Q: What does GW (G0W0 from PBEsol) give for monoclinic Sn2S3Se in C2/m, #12?
A: The computed Eg^dir is 1.521 eV.

Task: estimate the r2SCAN result for In5Ga2Sb3As4 in R3m.
Answer: cell length a 4.371 Å, cell parameter along the c axis 75.20 Å, mass per unit volume 5.520 g cm⁻³ and average nearest-neighbor distance ⟨dNN⟩ 2.634 Å

Q: What does r2SCAN give for Cd2Sn2ZnSe5 in R3m?
A: The formation energy is -0.52 eV atom⁻¹.

Q: What does MS1 give for tetragonal ZrNi2Si2 (zirconium nickel silicide) in I4/mmm, #139 (under uniaxial strain of +1.5% in the [001] direction, other dimensions fixed)?
A: The average DOS within approximately ±0.2 eV of the Fermi level is 0.567 states/eV per atom, the energy difference ΔE with respect to the unstrained lattice is 2.729 meV atom⁻¹ and the tension-positive uniaxial stress is 4.070 GPa.